compound, space group, system, theory, remark, result
InGaZnO4, P2/m, "N on O's site next to W on In's site, Ga and Zn ordered in rows, charge +1, spin 1/2, on the In site with 6 O at a mean 2.19 Å and the O site with 1 Ga and 3 In at a mean 2.15 Å, about Cs symmetry, nucleus: Ga with 4 O at 1.88 to 2.08 Å and 1 N at 2.04 Å, 3.48 Å from the atom with the most spin", PBEsol on HSE06 geometries, "sensitive to the k-mesh; rough, as it's sensitive to the k-mesh; the isotropic part lacks core polarization", ⁶⁹Ga isotropic hyperfine coupling 1.37 MHz; axial hyperfine coupling constant b of ⁶⁹Ga (with A∥ = a + 2b) -0.37 MHz
"PF₃/PtSi(011) (b < a < c setting, Si-terminated) with 10.1 Si/nm² preadsorbed", -, cell cross-section 1.58 nm^2, rev-vdW-DF2, this method missed its lab check on clean surfaces, "adsorption energy, with more negative values meaning stronger binding -0.30 eV"
T-phase (P4mm) PbTiO₃ (001) layer between two grounded Rh (001) contacts, -, "TiO₂-terminated bottom, PbO-terminated top, 16 cation monolayers, fcc Rh electrodes strained to match the film, abrupt single-domain supercell, polarization pointing toward the top electrode", LDA on r²SCAN+rVV10 geometries, not checked against measurements, out-of-plane electric field in the film (negative when opposite to the polarization) 0.0 MV/cm
"tetragonal SrTiO₃(001) (TiO₂ termination), clean at the outset, after O→F exchange of 7.4 O per nm² with 2 F per O removed", -, 1.21 nm^2 surface supercell, r²SCAN+rVV10, "a rebuilt layer, which a real surface needn't reach; from a provisional projection; the slab may be too thin", "mean ICOHP of the F–Sr bonds of added F with 1 Sr and 1 Ti neighbors -0.83 eV; mean F–Sr ICOBI bond order of added F atoms bonded to 1 Sr and 1 Ti 0.08; mean F–Ti bond ICOHP for added F coordinated by 1 Sr and 1 Ti atoms -4.40 eV; avg. F–Ti ICOBI, added F coordinated by 1 Sr and 1 Ti atoms 0.58"
Ni-doped Σ7 (321)[-111] symmetric tilt grain boundary of fcc Rh, -, "substitutional (Rh replaced), solute loading 1.23 atoms per nm²", r²SCAN + Landauer transport, this method missed its lab check on pure metals' clean boundaries; what a magnetic solute adds depends strongly on the functional; the functionals differ on the solute's moment; may not be converged, AR_↑ 0.972 fΩ m²; AR_↓ 1.00 fΩ m²
amorphous InGaO_x (In/Ga = 1/2), -, "Ga atom (bonded to 4 O at 1.84 to 1.88 Å) (the lower in coupling of 2 such), melt-quench model no. 8, without defects", DFT-r2SCAN, such values missed their lab check; a learned potential made the glass, ⁷¹Ga QCC (C_Q) -8.3 MHz; asymmetry η_Q of the quadrupole coupling tensor 0.68
bare Cu2O(111), -, "surface O atom (bonded to Cu, and to C and Al of the adsorbate; 1.2 Å above the adsorbate-free surface's top heavy atom) beside reacted AlMe3 (split into CH3Al (on O), CH3 (on O) and CH3CuO (with CuO from the slab, with no bond to the surface)), coverage 0.81 per nm²", r²SCAN+rVV10, "another termination may be more stable; the surface is metastable, as it has a lower form; includes a rearrangement of the slab; other products may be lower", bond length d(O-Cu) 2.07 angstrom; distance from surface O to the bonded C atom of the adsorbate 1.42 angstrom; distance from surface O to the bonded Al atom of the adsorbate 1.77 angstrom
an N dangling bond (backed by two Si) with added H near the interface of Si3N4 on the polar faces of GaN, -, "1.8 Å into the amorphous Si3N4 from interface 2, the N face, (000-1), of GaN against Si3N4", HISS, one site in one model; a lower structure may be missing; not checked against measurements, "energy released on binding a free H atom with the Fermi level in the middle of the GaN band gap 4.61 eV; H binding energy E_b (free-atom reference, positive if bound, E_F at the GaN CBM) 2.58 eV"
β-Si3N4(0001) with 6.0 NH2 and 6.0 NH per nm², -, "reaction N-H* + SnCl4 → N-SnCl3* + HCl (first ligand exchange), 1.50 nm² cell", RPBE//r²SCAN+rVV10, not checked against measurements, reactant E_ad (negative for exothermic adsorption) 0.09 eV; reaction energy from separated reactants to separated products 0.74 eV; ΔE_rxn from separated reactants to products still adsorbed on the surface 1.22 eV; gaseous product desorption energy -0.48 eV
the gas-phase dissociative electron attachment e⁻ + TiCl3(dmp) → TiCl3 + dmp⁻, -, dmp: 3-dimethylaminopropyl, ωB97M-V//ωB97X-D3(BJ), not checked against measurements, thermochemical reaction threshold ΔE(0 K) 2.61 eV
rutile (titanium(IV) oxide), -, "vanadium atom occupying a titanium lattice site, overall spin moment 0 μB when the defect charge is +1, 1 μB when it is 0", HISS, depends on the cell's size; such values missed their lab check, luminescence band width at 0 K for capture of an electron by the defect with charge +1 0.62 eV
exit-channel complex of the gas-phase Co(CH₂CHCH₂)(CO)₃ + SiH(CH₃)₃ → CoH(CO)₃ + Si(CH₂CHCH₂)(CH₃)₃ ligand exchange, -, multiplicity: singlet, ωB97M-V//ωB97X-D3(BJ), not checked against measurements, enthalpy change from the free reactants at 298 K -33.0 kJ/mol